DFT results

With HSE06 hybrid DFT, we obtain for InScSe₃ in Cmc2₁, no. 36 a calculated least direct gap of 1.96 eV and a calculated band gap with spin-orbit coupling of 1.41 eV.
Calculations on the (20-1) surface of RuGe2 in C2/m with RPBE yield an adsorption energy of CO by RPBE of -0.45 eV, an adsorption energy of COOH by RPBE of -0.29 eV and an adsorption energy of CO less that of COOH by RPBE of -0.16 eV.
With r2SCAN meta-GGA, we obtain for a (10-11)-oriented surface of AlFe₈TaZr₂ in R3m, no. 160 (remark: on the Fe3Al side of (10−11), N next to Fe and Zr, H to Fe) a barrier to splitting adsorbed NH3 in r2SCAN of 0.67 eV and a transition-state energy for splitting NH3 in r2SCAN of -0.345 eV.
Calculations on a (100)-oriented surface of B₂Ru₅TaZr₂ in P4/mbm, no. 127 with PET-MAD yield an adsorption energy of whole CO by a learned potential, which relaxed the structures of -2.76 eV.